Simulation summary

| Formula | Space group | Case | Theory | Result |
|---|---|---|---|---|
| MgScAu4Zn2 | R-3m | neutral Au-on-Mg antisite, 32-atom cell | OFR2 | electronic density of states near the Fermi level (within about 0.4 eV) 0.360 states/eV per atom |
| Ir$_2$Ti$_3$Zn$_3$ | P$\bar{6}$2m | neutral iridium on the titanium site, calculated in a cell of 24 atoms | HSE | electronic density of states near the Fermi level (within about 0.4 eV) 0.408 states/eV per atom |
| MoSi$_6$Zr$_2$ | C222 | (001) facet, 6.7 Å thick film | GGA-PBEsol | electron work function 3.45 eV |
| CuIrS2 | - | (11-20) film, about 14 Å thick (on the ordered crystal's own axes), with Rh for the outermost Ir | HSE12 | calculated energy gap 1.37 eV |